Computed values

ScRh₂Ni [P4/mmm] by PET-OMat-S (machine-learned potential) => bulk elastic modulus 160 GPa
CsNaMg2As2 [P4mm] by DFT-LDA => bulk elastic modulus 24 GPa
LaAu₂Ga₂ [I4/mmm] by hybrid DFT (HSE06) => bulk elastic modulus 94 GPa
CaMgC3 [Pmn21] by DFT (PBEsol) => bulk elastic modulus 75 GPa
Cd₅HgS₄Se₂ [P3m1] by PET-OMAD-S+D3(BJ) (machine-learned potential) => bulk elastic modulus 61 GPa
Ca₂ZnTe₂S [Immm] by DFT (PBEsol) => bulk elastic modulus 47 GPa
NaAgTl₂S₂Se₂ [C2] by DFT (PBEsol) => bulk elastic modulus 38 GPa
SrZrN₂ [R3̄m] by DFT (PBEsol) => bulk elastic modulus 163 GPa